First-principles data

vdW-DF3-opt2 run on Zr3Pd2Cu [Cmmm], on the lattice of Zr3Co2Cu finished: density of states within about 0.2 eV of the Fermi level = 1.079 states/eV per atom
rev-vdW-DF2 run on cubic copper(II) hexafluorozirconate finished: net moment = 0.12 μB/atom
MGGAC run on SrCuSF [No. 129], -3.6% uniaxial strain along [001] (remark: doubtful) finished: hole mass (harmonic mean over directions) = 1.254 m_e
DFT (LDA) run on Bi2Te3-type In2Te3 [R-3m], at 2 GPa finished: density of states within about 0.2 eV of the Fermi level = 0.287 states/eV per atom
TASK run on Sc2Sb4O8BrCl [I4/mmm] finished: mean electron mass = 0.30 m_e
DFT (r2SCAN) run on chromium titanium aluminium carbide [No. 194], -2% uniaxial strain along [0001] finished: density of states within about 0.4 eV of the Fermi level = 0.507 states/eV per atom, spin polarisation near the Fermi level = 33.74 %, largest spin moment on one atom = 1.623 μB
hybrid DFT (HSE06) run on Au5Sn [R32], +3% biaxial strain in the (0001) plane, other dimensions held finished: mean in-plane stress, positive in tension = 6.601 GPa
EAM (force field) run on Ti₂Ag₅ [No. 166] finished: volume = 17.4 Å³/atom